Task: estimate the LAK result for a neutral Mn antisite on the Sn site in MnSn2Zr6 (P-62m) (27-atom cell).
Answer: largest single-site spin moment (m_max) 4.017 Bohr magnetons

Q: What does r2SCAN meta-GGA give for a Co substitutional on Cu in orthorhombic CuO2Sr (1 in 8)?
A: The largest single-site spin moment (m_max) is 2.023 Bohr magnetons.

Task: estimate the HISS result for a (11-20) slab of BiCl6CoTl (P312) (13.4 Å film).
Answer: largest single-site spin moment (m_max) 2.755 Bohr magnetons

Task: estimate the r2SCAN meta-GGA result for the (110) surface of V2Cr2GaSe8 (Imm2) (5.0 Å film).
Answer: largest single-site spin moment (m_max) 3.033 Bohr magnetons, density of states within about 0.2 eV of the Fermi energy 0.285 states/eV per atom and spin polarisation near the Fermi level 100 %

Task: estimate the optB88-vdW+U result for B2MnO6Sr (R-3).
Answer: largest single-site spin moment (m_max) 3.098 Bohr magnetons

Task: estimate the HSE06 hybrid DFT result for Fe2NS3 (Pm).
Answer: largest single-site spin moment (m_max) 1.202 Bohr magnetons

Q: What does DFT-LDA give for a Re substitutional on Ge in GeO8Zr3 (I-42m) (1 in 4) (remark: doubtful: differences from other cells or methods may come from unequal k-meshes, smearings or other settings)?
A: The largest single-site spin moment (m_max) is 0.688 Bohr magnetons.

Q: What does r2SCAN+rVV10 give for Br4FeMn (R-3m)?
A: The largest single-site spin moment (m_max) is 4.597 Bohr magnetons.

Q: What does rVV10 give for a neutral Br interstitial in RbVOBr4 (C2) (28-atom cell) (remark: doubtful: differences from other cells or methods may come from unequal k-meshes, smearings or other settings)?
A: The largest single-site spin moment (m_max) is 0.347 Bohr magnetons.

Task: estimate the AM05 result for a neutral O vacancy (site 3 of 5) in AgCr2H4O10Sc (P-1) (36-atom cell) (remark: doubtful: differences from other cells or methods may come from unequal k-meshes, smearings or other settings).
Answer: largest single-site spin moment (m_max) 0.969 Bohr magnetons

Q: What does DFT (PBEsol) give for a (10-10) slab of AgGdMg (P-62m) (13.2 Å film) (remark: not the ground state; doubtful: the result may have an error that comes from the set-up or the analysis)?
A: The largest single-site spin moment (m_max) is 7.112 Bohr magnetons.

Task: estimate the PBEsol+SOC result for a (100) slab of C2UV (Pnma) (5.5 Å film) (remark: doubtful: differences from other cells or methods may come from unequal k-meshes, smearings or other settings).
Answer: largest single-site spin moment (m_max) 1.127 Bohr magnetons